Simulation summary

| Compound | System | Method | Remark | Thermodynamic charge-state transition energy (+1/0) measured from the valence band top of 4H-SiC [eV] | Thermodynamic charge-state transition energy (0/-1) measured from the valence band top of 4H-SiC [eV] |
|---|---|---|---|---|---|
| Ge on Si's site with added H near the interface of nitrided SiO2 on the polar faces of 4H-SiC | 3.2 Å into the 4H-SiC from interface 1, the Si face, (0001), of 4H-SiC against nitrided SiO2 | DFT-r2SCAN | one site in one model; a metastable level in HSE06; the same calculation in HSE06 missed its lab check | 1.73 | 1.58 |